Computed values

Au<sub>5</sub>Al in P-62m, no. 189, (10-10) surface plane, 8.6 Å thick by HSE12s => computed band gap 0.00 eV
WHfTeS3 in Cm by HSE06 hybrid DFT => density of states within about 0.4 eV of the Fermi level 0.376 states/eV per atom